Compound, Space group, Case, Method, Remark, Result
CaLaPtZn, Amm2, -, PBEsol + spin-orbit coupling, -, superconducting gap Δ 0.17 meV; relative spread of the superconducting gap 120 %; superconducting London penetration depth 82 nm; coherence length 290 nm; Sommerfeld constant γ including the electron-phonon factor (1 + λ) 9.6 mJ/(K² mol of formula units); total DOS at the Fermi level (both spins) 0.65 per eV per atom
CuMnSTe, R3m, -, DFT (r2SCAN), without LO-TO splitting, highest Γ-point phonon frequency 299 cm-1
MoSe6W2, P-6m2, -, DFT (r2SCAN), -, no 3.803; n (E ∥ c) 2.368
BeCd3S4, I-42m, p-type transport, HSE06 + spin-orbit coupling, -, thermoelectric power at 600 K and a carrier density of 1e+18 cm⁻³ 690 uV/K; thermoelectric power at 600 K and a carrier density of 1e+19 cm⁻³ 492 uV/K; thermoelectric power at 600 K and a carrier density of 1e+20 cm⁻³ 302 uV/K; thermoelectric power at 600 K and a carrier density of 1e+21 cm⁻³ 142 uV/K
Ba2Cu2S5Zr, C2/m, p-type transport, HSE06 + spin-orbit coupling, -, thermoelectric power at 300 K and a carrier density of 1e+18 cm⁻³ 470 uV/K; thermoelectric power at 300 K and a carrier density of 1e+19 cm⁻³ 280 uV/K; thermoelectric power at 300 K and a carrier density of 1e+20 cm⁻³ 141 uV/K; thermoelectric power at 300 K and a carrier density of 1e+21 cm⁻³ 58 uV/K
CrGeNbO6, P42nm, -, r²SCAN+U, -, rms vibrational amplitude of chromium along a single axis at T = 0 K 0.035 angstrom; rms vibrational amplitude of germanium along a single axis at T = 0 K 0.033 angstrom; rms vibrational amplitude of niobium along a single axis at T = 0 K 0.032 angstrom; rms vibrational amplitude of oxygen along a single axis at T = 0 K 0.051 angstrom
Ga2SrTe4, Cccm, -, r²SCAN + spin-orbit coupling, "The undoped crystal's own electrons and holes change the coefficient by 10 μV/K or more up to 10¹⁸ per cm³ at 600 K and up to 10¹⁹ at 900 K, and the second set's often at heavier doping and lower temperature too. Those values, of which some even have their sign reversed, hang on the gap, and on giving electrons and holes the same relaxation time. r2SCAN usually makes a gap too narrow. HSE06 gives these bands a gap of 0.85 eV", intrinsic c-axis thermopower at 300 K -707 uV/K; intrinsic c-axis thermopower at 600 K -352 uV/K; intrinsic c-axis thermopower at 900 K -243 uV/K
AgInTe2, Pna21, -, r²SCAN + spin-orbit coupling, "The undoped crystal's own electrons and holes change the coefficient by 10 μV/K or more up to 10¹⁸ per cm³ at 600 K and up to 10¹⁹ at 900 K, and the second set's often at heavier doping and lower temperature too. Those values, of which some even have their sign reversed, hang on the gap, and on giving electrons and holes the same relaxation time. r2SCAN usually makes a gap too narrow. HSE06 gives these bands a gap of 0.85 eV", intrinsic σ/τ along c at 300 K 7.9e-05 ×10¹⁸ per Ω m s; intrinsic σ/τ along c at 600 K 0.026 ×10¹⁸ per Ω m s; intrinsic σ/τ along c at 900 K 0.22 ×10¹⁸ per Ω m s